When a neutral F-site vacancy (V(F)) (next to 1 Sn) in BaSnF4 (P4/nmm, tetragonal) (24-atom cell, from the pure elements) is calculated with SevenNet-0 (machine-learned potential) (remark: doubtful: it includes the strain energy of another functional's geometry), the defect formation energy is 4.41 eV. We ran SevenNet-l3i5 (machine-learned potential) on the (100) surface of tetragonal SrTiO3 (I4/mcm) (8.3 Å film) and found that its surface energy γ is 0.98 J/m2. We ran revPBE on Sn2SiGeO8 (Immm, orthorhombic) (remark: doubtful: it includes the strain energy of another functional's geometry) and found that its energy of mixing ΔE_mix (reference states: SnGeO4 and SnSiO4, both in space group Cmmm) is 3.248 meV per atom. We ran PBE on the (11-20) facet of hcp Hf (P63/mmc, hexagonal) (6.4 Å film) and found that its ⟨dNN⟩ is 3.014 Å, its film thickness t from the outermost nuclear positions is 4.501 Å and its minimum distance between any two atoms is 3.014 Å. We ran PBE on the (10-10) surface of Ni2In3 (P-3m1) (7.5 Å film) and found that its WF is 4.28 eV. We ran PBEsol on Sr2HfTiO6 (P4/mmm, tetragonal) and found that its lattice parameter a is 5.640 Å, its lattice constant c is 4.019 Å, its D_calc is 6.464 g cm⁻³, its ⟨dNN⟩ is 2.137 Å and its average distance from Sr to its 12 nearest neighbors is 2.828 Å. We ran PBEsol on the (10-10) facet of NbReSi (P-62m, hexagonal) (17.7 Å film) and found that its WF is 4.53 eV. When CdZn3Se2Te2 (Cmm2) is calculated with PET-OMAD-S+D3(BJ) (machine-learned potential), the bulk modulus B is 57 GPa. When N substituting for O in OsO2 (P42/mnm) (1 in 16) is calculated with PBEsol, the density of states within about 0.4 eV of the Fermi energy is 0.573 states/eV per atom. When the (11-20) surface of Ba2OS (R-3m) (8.3 Å film) is calculated with optB86b-vdW, the theoretical direct band gap is 2.003 eV. We ran PBEsol on the (100) surface of BVS4 (I-4) (10.1 Å film) and found that its ⟨dNN⟩ is 1.941 Å, its film thickness t from the outermost nuclear positions is 9.804 Å and its minimum distance between any two atoms is 1.800 Å. We ran PET-OMAD-S (machine-learned potential) on KNaGe7 (P3m1) and found that its V/N is 21.2 A^3/atom. When SnSiC2 (P63mc, hexagonal) is calculated with PBE, the lattice parameter a is 3.346 Å and the lattice constant c is 11.02 Å. When Ta4MoWC2N4 (Cm, monoclinic) is calculated with PBEsol, the density of states within about 0.4 eV of the Fermi energy is 0.178 states/eV per atom and the energy of mixing ΔE_mix (reference states: Ta2WCN2 and Ta2MoCN2, both in space group Pm) is -1.227 meV per atom. When a Si atom occupying an As lattice site (Si(As)) in Na3AsSe3 (P213, cubic) (1 in 4) is calculated with r2SCAN+rVV10, the cell spin magnetic moment is 1 μ_B and the maximum spin magnetic moment on a single atom is 0.214 μ_B. When a Cd atom occupying a Bi lattice site (Cd(Bi)) in a sheet of GeBi2Te4 (under +1% of biaxial strain in its plane, 1 in 8) is calculated with r2SCAN, the maximum spin magnetic moment on a single atom is 0.076 μ_B.